Crystal	Space group	Case	Theory	Atomic volume [Å^3/atom]
Cu7Ga4	Pmm2	without spin polarization	DFT-r2SCAN	13.1